First-principles data

formula  system  method  Bader charge of the reacting Ru atom at the transition state [e]  Bader charge of the reacting Al atom at the transition state [e]  Bader charge of the reacting Cl atom at the transition state [e]
Ru (0001), bare  reaction AlCl3 → AlCl2* + Cl* at a full inhibitor layer of aniline (bound by aniline → C6H6N* + ½ H2; 1.9 per nm²), less one molecule per cell,, 1.57 nm² cell  r²SCAN+rVV10  -0.01  2.20  -0.68